compound; symmetry; system; method; remark; result
IGZO; #10; Al-for-Ga substitution next to a Zn antisite on the Ga site, Ga and Zn ordered in rows, charge 0, spin 1/2, about Cs symmetry, nucleus: O with 1 Al at 1.93 Å and 3 Zn at 1.99 to 2.00 Å, 2.51 Å from the atom with the most spin; hybrid DFT (HSE06); -; net p spin on the atom (in its PAW sphere) 0.096 electrons
ceria (cerium(IV) oxide); #225; Cr in an interstitial position; r²SCAN with HSE06 band edges; "a lower state may be missing; a further charge may be stable"; lowest stable charge 1 e
F-covered amorphous HfO2 (6.7 F atoms/nm²); -; etch step *HfF4 + *O + HF(g) + H2O(g) → *HfF4-F + *O-H + H2O(g) (HF splitting its H-F bond over HfF4 and O, with H2O as the proton's relay), initial bond lengths at one Hf site: Hf–O 1.96, 2.03, 2.03 Å, Hf–F 2.16, 2.18, 2.25, 2.43 Å, cell area 1.19 nm²; r²SCAN+rVV10; "one patch of a glass that a learned potential made; one site of one small amorphous model; other bonds change too; the product isn't quite the equation's; the surface is metastable, as it has a lower form"; zero-point correction to the reaction energy (from the separated reactants to the separated products) 0.12 eV
NH2/NH-terminated amorphous Si3N4 (4.3 NH2/nm², 4.3 NH/nm²); -; "reaction N-H* + TiCl4 → N-TiCl3* + HCl at a full inhibitor layer of acetic acid (bound by AcOH + NH2* → C2H3O2* + NH3; 4.3 per nm²), less one molecule per cell,, 1.16 nm² supercell, gas pressure 10 Pa"; transition-state theory on HSE06-D3(BJ)//r²SCAN+rVV10; "not checked against measurements; its edge-sharing tetrahedra may be unusually reactive; one patch of a glass that a learned potential made; the slab has a lower form; with estimated vibrations"; "Arrhenius activation energy of the reaction from the adsorbed state (250 °C) 1.32 eV; log10 of the rate constant of the reaction from the adsorbed state in s⁻¹ (250 °C) 0.3; log10 of the reverse rate constant in s⁻¹ (250 °C) 9.6; log10 of the reaction probability per collision (250 °C) -2.0"
O-site N dopant in amorphous InGaZnO (In/Ga/Zn = 1/4/1); -; O site, d(Ga–O) = 1.83, 1.87 Å and d(In–O) = 2.25 Å in the defect-free cell; hybrid DFT (HSE06); "a learned potential made the glass; not checked against measurements, and a related check on crystals missed; a single hole may be bound too weakly; one site in one model"; effective correlation energy U 0.79 eV
alpha-aluminum trifluoride; -; Si-for-Al substitution; hybrid DFT (HSE06); -; "distance from the Si atom to its nearest neighbour, F (charge +1) 1.69 Å; displacement of the Si atom from the lattice site (charge +1) 0.00 Å; distance from the Si atom to its nearest neighbour, F (charge -1) 1.93 Å; displacement of the Si atom from the lattice site (charge -1) 0.07 Å"
individual Au atom on free-standing graphene with a pore-6 defect (six atoms of one ring removed), its 6 edge atoms each decorated with a single F; -; at the highest point of the minimum-energy path through the sheet; r²SCAN+rVV10; -; "distance from the sheet's mid-plane 0.12 Å; Bader charge of Au 0.28 e; Hirshfeld moment of Au 0.04 μB; net spin moment 1 μB; shortest Au-C distance 1.97 Å; deformation energy of the sheet 3.84 eV"
methylated amorphous SiO2 (a model of SiOCH), with 2.8 Si-CH3 and 1.4 OH per nm²; -; reaction OH* + aniline → NHPh* + H2O, 1.45 nm² cell; optB88-vdW//r²SCAN+rVV10; "not checked against measurements; one patch of a glass that a learned potential made; the slab may have a lower form"; "reaction energy (from the separated reactants to the adsorbed products) -0.39 eV; reaction energy (from the separated reactants to the separated products) 0.06 eV; desorption energy of the gaseous product 0.45 eV"